Calculated properties

Task: estimate the r2SCAN ΔSCF result for C on O's site next to C on O's site in HfZrO4 in Pc (polar orthorhombic phase, Hf and Zr in alternate (001) planes, charge -2, on the O site with 2 Hf at 2.12 to 2.24 Å and 2 Zr at 2.15 to 2.26 Å and the O site with 2 Zr at 2.03 to 2.16 Å and 1 Hf at 2.13 Å, atom: C with 1 C at 1.52 Å, 3 Zr at 2.16 to 2.74 Å and 1 Hf at 2.24 Å, part of the defect) (remark: such values missed their lab check).
Answer: C 1s core-level shift with respect to C_O in the -2 charge state 1.79 eV, initial-state contribution to the C 1s core-level shift relative to substitutional C on the O site in charge state -2 1.82 eV and final-state screening term in ΔE_B(C 1s) relative to C_O(q = -2) -0.03 eV

Task: estimate the rev-vdW-DF2//r2SCAN+rVV10 result for the reaction N-H* + Mo(NtBu)2(NMe2)2 → N-Mo(NtBu)(NHtBu)(NMe2)2* (Mo(NtBu)2(NMe2)2 = bis(tert-butylimido)bis(dimethylamido)molybdenum) on a-Si3N4 with an areal density of 4.3 per nm² for NH2 and 4.3 per nm² for NH (2.33 nm² cell) (remark: not checked against measurements; its edge-sharing tetrahedra may be unusually reactive; one patch of a glass that a learned potential made; the slab has a lower form).
Answer: reaction energy with the products still adsorbed, referenced to the separated reactants -0.49 eV